Measurements on Kr (solid, Fm-3m) at ambient pressure find an electron mass of 0.5 m_e (from Wannier series of methyl iodide impurity, impurity absorption spectra). With HSE06+D3, we obtain for Kr (Fm-3m) (at 4.5 GPa) an electron effective mass m* of 0.37 m_e.
Calculations on ZrS2 (P63mc) (-0.5% biaxial strain in the (0001) plane) with rev-vdW-DF2 yield an electron effective mass m* of 0.64 m_e.
With TASK, we obtain for HfZrGe2O8 (P-42m) an electron effective mass m* of 0.34 m_e.
With GAM, we obtain for magnesium thallium cadmium fluoride (MgTl2CdF6) (No. 123) (external pressure of 3 GPa) an electron effective mass m* of 0.50 m_e.